Simulation summary

DFT (r2SCAN) predicts that a (10-1) slab of AgPO3 (P21/c) (terminated by O over Ag, PO2, O and P) has an occupied surface-state energy referenced to the valence band top of 0.15 eV and a scalar surface stress ½ Tr f (positive if tensile) of 0.2 N/m.

r²SCAN with HSE06 band edges predicts that substitutional Eu on the Y site (Eu_{Y}) in Y2Mo3O12 (P-421m) (defect formation energy minimized over growth conditions) has a formation energy (charge +2, Fermi level at VBM) of 0.54 eV, a formation energy (charge +1, Fermi level at VBM) of 0.23 eV, a formation energy (charge 0, Fermi level at VBM) of 0.06 eV and a formation energy (charge -1, Fermi level at VBM) of 3.69 eV.